First-principles data

Crystal  System  Method  Ionization potential [eV]
alpha-PbF2  (001) surface, 7.8 Å film  RPBE  6.46